Simulation summary

formula; space group; case; functional; remark; result
amorphous Ga-Zn mixed oxide with a molar Ga-to-Zn ratio of 5:1; -; "O vacancy (charge +1; the missing O was bonded to 3 Ga; nearest metals Ga at 1.5 Å, Ga at 1.7 Å, Ga at 3.0 Å, Ga at 3.2 Å and Ga at 3.6 Å)"; LAK on r2SCAN geometries; "not checked against measurements; a learned potential made the glass; this form is never the stable one in HSE06"; "standard deviation of the full EPR spectrum due to In, Ga and H hyperfine splittings 51.8 mT; standard deviation of the full EPR spectrum due to In, Ga and H hyperfine splittings excluding the largest-contributing nucleus 30.2 mT; fractional spin participation ratio in a supercell of approximately 170 atoms 0.048"
SiH2I2 adsorbed on Si-terminated CoSi2(111) precovered with 1.3 iPr-amd per nm²; -; 1.49 nm² cell, iPr-amd: N,N'-diisopropylacetamidinate; RPBE//rev-vdW-DF2; "the same calculation in rev-vdW-DF2 missed its lab check on clean surfaces; the clean surface's cell may differ in width"; adsorption energy penalty vs. the clean surface (positive = weaker binding) 0.15 eV
cubic CdS; F-43m; tensile loading in the [100] direction, uniaxial stress state; RPBE; "not checked against measurements; in r2SCAN an instability sets in before the peak"; engineering tensile strain at peak stress 52.5 %
the reaction Hf(CH3O)(MeCp)2N* + H* → Hf(MeCp)2N* + CH3OH* on Hf/N-terminated HfN(100); -; -; harmonic transition-state theory on RPBE//rev-vdW-DF2; a much lower path may exist; "log10 of the forward rate constant in s⁻¹ at 200 °C, per site at unit coverages -21.5; log10 of the forward rate constant in s⁻¹ at 300 °C, per site at unit coverages -15.5; log10 of the forward rate constant in s⁻¹ at 400 °C, per site at unit coverages -11.3"
reaction Rh(EtCp)(cod)* + H* → Rh(cod)* + EtCpH* on Rh(211); -; EtCpH: 1-ethylcyclopentadiene, cod: 1,5-cyclooctadiene; optB88-vdW//rev-vdW-DF2; "the same calculation in rev-vdW-DF2 missed its lab check; an adsorbate's ring lies on the surface, and has nearly left its metal; the saddle is only one stage's, and another may be higher; a lower path, on which other bonds change too, may exist; the barrier may be far too high, as the path may not begin at the reactant's lowest pose; DFT didn't follow the whole path"; barrier height from the separately adsorbed reactants 1.10 eV
amorphous SiO2 surface with an OH density of 4.1 nm⁻²; -; "reaction O-H* + O-WCl5* → (O)2WCl4* + HCl (later ligand exchange; following O-H* + WCl6 → O-WCl5* + HCl; the grafted W is bonded to one O of the surface), in-plane supercell area 1.45 nm²"; transition-state theory on r2SCAN+rVV10; "this method missed its lab check on barriers; may be largely strain; one patch of a glass that a learned potential made"; "log10 k (k in s⁻¹) at 100 °C -12.3; log10 k (k in s⁻¹) at 200 °C -7.2; log10 k (k in s⁻¹) at 300 °C -3.8; log10 k (k in s⁻¹) at 400 °C -1.5"
cubic Y2O3; -; Si_Y-N_O associate, charge +3, spin 1/2, on the Y site with 6 O at a mean 2.28 Å, about C1 symmetry, nucleus: O with 1 N at 1.38 Å and 3 Y at 2.30 to 2.55 Å, 1.38 Å from the atom with the most spin; HSE06; -; "Fermi contact hyperfine coupling a_iso of ¹⁷O -19.7 MHz; anisotropic ¹⁷O hyperfine coupling constant b (A∥ = a + 2b) -35.5 MHz; ¹⁷O nuclear quadrupole coupling e²Qq/h -11.8 MHz; asymmetry parameter η 0.54; net spin within the atom's Voronoi cell 0.194 electrons; net s-electron spin within the atom's projector augmented-wave sphere 0.003 electrons"
SiH3N(CH3)2(ads) on Ti5Si3(0001) with Si/Ti termination; -; -; RPBE//rev-vdW-DF2; "the same calculation in rev-vdW-DF2 missed its lab check on binding energies; the program warned about an electronic state"; "G_ads (harmonic), 10 Pa, 200 °C -0.32 eV; G_ads (harmonic), 10 Pa, 300 °C -0.02 eV; G_ads (harmonic), 10 Pa, 400 °C 0.28 eV"
intermediate in the aqueous cleavage of the Si-Cl bond of Si(SiH3)3-Cl (a cluster model of silicon after a halogen's etch) by HF; -; "2 further explicit waters, etchant at 1 mol/L, associative path; at this point: adduct"; B3LYP-D4/C-PCM; -; "Si(central)–Cl(leaving) bond length 2.628 Å; silicon–fluorine distance in the new bond 1.772 Å; angle between the newly formed bond and the leaving-group bond 180 degrees"
[Hf(C7H4O3)(H2O)6]²⁺ dissolved in water; -; "square antiprismatic, singlet, ligand bound by 1 carboxyl O and 1 phenolic O; ligand, in any protonation state: salicylate"; ωB97M-V/SMD//B3LYP-D4 with no outer waters; -; "Wiberg bond order of the Hf–O bond to the ligand's phenolic group 0.75; Wiberg bond index between Hf and the carboxyl O of the ligand 0.60; lowest Hf–O(H2O) WBI 0.31; largest Hf–O(water) Wiberg bond index 0.40"
tetragonal (P4mm) PbZr0.5Ti0.5O3(001) sandwiched between short-circuited Ir(001) electrodes; -; 16 cation planes thick, ending in (Zr,Ti)O2 below and PbO above, ordered alloy, fcc Ir strained to fit the film, abrupt single-domain model, polarized toward the top interface; HSE06 band edges on the r2SCAN+rVV10 line-up; this method missed its lab check; "electron Schottky barrier height with polarization pointing away from the interface 1.50 eV; electron barrier Φe at the interface with positive bound polarization charge 1.72 eV; p-type Schottky barrier with polarisation pointing away from the interface 2.03 eV; Φp (P pointing toward the interface) 1.81 eV"
amorphous Ga-Zn mixed oxide with a molar Ga-to-Zn ratio of 1:5; -; "O atom (bonded to 1 Ga and 3 Zn; 3.19 Å from the defect) at interstitial H (charge -1; as a hydroxyl; nearest metals Zn at 2.4 Å, Zn at 2.4 Å, Zn at 2.5 Å, Ga at 2.6 Å and Zn at 2.8 Å)"; r2SCAN; "not checked against measurements; a learned potential made the glass; metals trap two of the electrons, and in HSE06 such forms are almost never as stable as charge +1; without the cell's charged background, about 0.2 eV higher per unit of positive charge; with the core hole its sign may differ"; "initial-state chemical shift of the O 1s binding energy from its mean in the defect-free film 0.62 eV; defect-induced initial-state shift in the O 1s binding energy of the same atom -0.35 eV"
an O vacancy holding one H in amorphous In-Si oxide (In:Si = 14:1); -; charge -1, with H bonded to In at 1.83 Å, In at 2.03 Å, and 2.68 Å from the nearest O; r2SCAN; "a learned potential made the glass; this method's wavenumbers just missed their lab check"; "highest harmonic wavenumber of H 1586 cm⁻¹; H Bader charge -0.49 e"
aqueous-phase scission of the scandium–oxygen bond in ScCl2(H2O)-OSc(OH)2(H2O) (a molecular model for Sc2O3) by the HF2⁻ ion; -; pathway with the entering group first bound to the metal, at 1 M etchant with 3 more explicit waters; LC-ωPBE-D3(BJ)/SMD//B3LYP-D4; "this method missed its lab check; the change with temperature is unreliable; the metal has fewer neighbors than in many solids, so may react far more easily than its film; the metal may hold too few waters; ωB97M-V's barriers on metals are below measured ones; forms with a further bridge, which can be much lower, were left out"; log10(k_Eyring/s⁻¹) per bond at 80 °C with 1 mol/L etchant 5.3
amorphous In-Ga oxide (In:Ga = 1:2); -; "In atom (bonded to 5 O; 3.76 Å from the defect) at interstitial H (charge +1; as a hydroxyl; nearest metals Ga at 2.2 Å, Ga at 2.4 Å, Ga at 2.5 Å, In at 2.9 Å and Ga at 3.3 Å)"; r2SCAN; "not checked against measurements; a learned potential made the glass; without the cell's charged background, about 0.2 eV higher per unit of positive charge; with the core hole its sign may differ"; "initial-state chemical shift of the In 1s binding energy from its mean in the defect-free film 0.18 eV; defect-induced initial-state shift in the In 1s binding energy of the same atom -0.09 eV"
amorphous In-Ga-Zn-O (In:Ga:Zn = 1:4:1); -; "O atom (bonded to 1 In, 1 Ga and 1 Zn; 3.26 Å from the defect) at an O vacancy holding one H (charge -1; as H on metal; the missing O was bonded to 1 In, 2 Ga and 1 Zn; nearest metals Zn at 2.1 Å, In at 2.2 Å, Ga at 2.2 Å, Ga at 2.8 Å and Zn at 3.1 Å)"; HSE06 on r2SCAN geometries; "such values missed their lab check; a learned potential made the glass; it may ionize in a larger cell; metals trap two of the electrons, and in HSE06 such forms are almost never as stable as charge +1"; nuclear quadrupole coupling constant C_Q of ¹⁷O 4.54 MHz
isolated Mo atom adsorbed at the B-type ledge of Os(0001) (triangular microfacet geometry); -; -; RPBE; the same calculation in r2SCAN+rVV10 missed its lab check on metal adatoms; ΔE_ads at the bottom of the step, from the free atom (negative for exothermic adsorption) -5.296 eV
amorphous In-Ga-Zn-O (In:Ga:Zn = 2:1:3); -; "In atom (bonded to 5 O; 3.34 Å from the defect) at interstitial H (charge +1; as a hydroxyl; nearest metals Zn at 2.4 Å, In at 2.5 Å, Zn at 2.7 Å, In at 2.7 Å and Ga at 3.0 Å)"; r2SCAN; "not checked against measurements; a learned potential made the glass; includes a lasting rearrangement of the glass; without the cell's charged background, about 0.2 eV higher per unit of positive charge; with the core hole its sign may differ"; "initial-state chemical shift of the In 1s binding energy from its mean in the defect-free film 0.28 eV; defect-induced initial-state shift in the In 1s binding energy of the same atom 0.04 eV"
GeSe (amorphous); -; reaction Ge-Ge + CH3OH → Ge-OCH3 + H-Ge of one molecule with one Ge-Ge bond, transition state at a representative Ge–Ge bond (2.47 Å), attacked Ge environment 2 Se + 2 Ge, leaving Ge environment 2 Se + 2 Ge at 91°, 102° and 151° to the bond; r2SCAN+rVV10; a learned potential made the glass; "atoms-in-molecules (AIM) charge on the Ge undergoing attack 0.93 e; Bader charge of the leaving germanium 0.59 e; q_Bader(O of the molecule) -1.14 e; net atomic charge of the transferred H from Bader analysis 0.14 e"
bare TiN(100) surface; -; ordered monolayer of C6H6O (R-OH → RO* + ½ H2, R = phenyl), 2-molecule cell, 4.48 molecules/nm²; rev-vdW-DF2; -; "average number of bonds to the surface 1 per molecule; average distance from the adsorbate's O to the surface Ti atoms it is bonded to 1.85 Å"
4H-SiC; -; V_C-P_C associate, h-site C next to h-site C, N↑ − N↓ equivalent to 1 μB with defect charge 0 and 0 μB with defect charge -1; DD-r2SCAN; "one charge is never the lowest (negative U); such values missed their lab check"; "lattice relaxation energy in charge state 0, starting from the relaxed structure of charge state -1 0.63 eV; Huang–Rhys factor in charge state 0, starting from the geometry of charge state -1 19; effective phonon energy ħΩ in charge state 0, along the 0/-1 configuration coordinate 29 meV; lattice relaxation energy in charge state -1, starting from the relaxed structure of charge state 0 0.74 eV; Huang–Rhys factor in charge state -1, starting from the geometry of charge state 0 20; effective phonon energy ħΩ in charge state -1, along the 0/-1 configuration coordinate 34 meV"
argutite (GeO2); -; V_Ge-Si_Ge associate, charge -3, spin 1/2, about C1 symmetry, nucleus: Ge with 6 O at 1.88 to 1.93 Å, 3.16 Å from the atom with the most spin; DD-PBE0 on HSE06 geometries; the isotropic part lacks core polarization; "isotropic ⁷³Ge hyperfine constant 2.05 MHz; ⁷³Ge axial hyperfine parameter b (defined by A∥ = a + 2b) -0.10 MHz"
amorphous In-Ga mixed oxide with a molar In-to-Ga ratio of 1:1; -; "O atom (bonded to 3 In and 1 Ga; 3.09 Å from the defect) at interstitial H (charge -1; as a hydroxyl; nearest metals Ga at 2.5 Å, In at 2.5 Å, In at 2.7 Å, In at 2.7 Å and In at 2.8 Å)"; r2SCAN; "not checked against measurements; a learned potential made the glass; it may ionize in a larger cell; metals trap two of the electrons, and in HSE06 such forms are almost never as stable as charge +1; includes a lasting rearrangement of the glass; without the cell's charged background, about 0.2 eV higher per unit of positive charge; with the core hole its sign may differ"; "initial-state chemical shift of the O 1s binding energy from its mean in the defect-free film 0.36 eV; defect-induced initial-state shift in the O 1s binding energy of the same atom 0.52 eV"
hexagonal MoP; P-6m2; Nb solute, rich limits from the elemental reference phases or the onset of spontaneous vacancy formation, neglecting secondary compound phases; PBEsol on r2SCAN geometries; "the same calculation in r2SCAN missed its lab check; this route is in doubt"; "equilibrium activation energy Q for diffusion via Mo vacancies in the Mo-rich limit, measured from its lowest-energy site 6.60 eV; activation energy for Mo-vacancy-mediated diffusion at equilibrium under P-rich conditions, referenced to the most stable site 5.08 eV"